Calculated properties

PW91 predicts that the (112̄0) surface plane of ZnCdTe₂ (space group R3m) (slab thickness = 6.8 Å) has an ionisation energy of 5.33 eV.